Simulation summary

crystal  symmetry  system  theory  remark  result
H2 Na1 O4 S2  C2, #5  substitutional phosphorus on the sulfur site (3-fold site), 1 in every 8 substituted  r²SCAN  -  net spin moment of the cell 1 μB; largest spin moment on one atom 0.263 μB
Br3 In1 Tl1  R3, #146  substitutional mercury on the indium site (site 2 of 2), 1 in every 6 substituted  r²SCAN  doubtful: the moment doesn't fit the electron count, so bands are partly filled on this k-mesh  net spin moment of the cell 0.556 μB; largest spin moment on one atom 0.126 μB
Ga3 In4 Sb7  Cm, #8  neutral antimony on the gallium site (site 1 of 3), 42 atoms per supercell  SOGGA  doubtful  net spin moment of the cell 0.445 μB; largest spin moment on one atom 0.046 μB
Cu2ZnGeTe4  I-42m  Zr substituting for Zn, 1 in 4  WC  doubtful  net spin moment of the cell 0.446 μB; largest spin moment on one atom 0.225 μB
L12-ordered CoPt3  -  substitutional chromium on the cobalt site, 1 in every 8 substituted  PBEsol  doubtful  net spin moment of the cell 22.37 μB
Pu1 Se1  Fm-3m, #225  substitutional tantalum on the plutonium site, 1 in every 16 substituted  HSE06  -  net spin moment of the cell 84.75 μB; largest spin moment on one atom 5.169 μB
Ca4IrO6  R-3c  P substituting for O, 8.33% P  PBEsol  doubtful: the moment doesn't fit the electron count, so bands are partly filled on this k-mesh  net spin moment of the cell 0.595 μB; largest spin moment on one atom 0.118 μB
Ga1 In6 N8 Sc1  Pm, #6  neutral nitrogen interstitial, 32 atoms per supercell  PBEsol  -  net spin moment of the cell 0.969 μB; largest spin moment on one atom 0.268 μB
Ca6 O8 Ru1  I4/mmm, #139  neutral hydrogen interstitial, 30 atoms per supercell  PBEsol  -  net spin moment of the cell 3 μB; largest spin moment on one atom 1.123 μB
M-type GdTaO4  C2/c, #15  substitutional rhenium on the tantalum site, 1 in every 4 substituted  PBEsol  -  net spin moment of the cell 30 μB; largest spin moment on one atom 6.892 μB
Cu1 Ga1 O4 Pd1  Imma, #74  neutral gallium vacancy, 28 atoms per supercell  vdW-DF  -  net spin moment of the cell 3 μB; largest spin moment on one atom 0.399 μB
K2 Sb2 Se1 Te3  P1, #1  substitutional bismuth on the tellurium site (site 2 of 3), 1 in every 12 substituted  PBEsol  -  net spin moment of the cell 1 μB; largest spin moment on one atom 0.322 μB
Br1 I2 Nb1 O1  C2, #5  neutral bromine vacancy, 30 atoms per supercell  optPBE-vdW  -  net spin moment of the cell 1.003 μB
Br5 Sn2 Tl1  Fmmm, #69  substitutional cadmium on the thallium site, 1 in every 4 substituted  TASK  -  net spin moment of the cell 1 μB; largest spin moment on one atom 0.395 μB
Cr1 H6 Sc2  Fm-3m, #225  substitutional vanadium on the chromium site, 1 in every 4 substituted  r2SCAN+SOC  -  net spin moment of the cell 0.992 μB; largest spin moment on one atom 0.882 μB; largest orbital moment on one atom, in size 0.008 μB
Mn3 Na1 O6  C2/m, #12  substitutional sulfur on the oxygen site (site 1 of 2), 1 in every 18 substituted  revPBE0  -  net spin moment of the cell 24 μB; largest spin moment on one atom 2.899 μB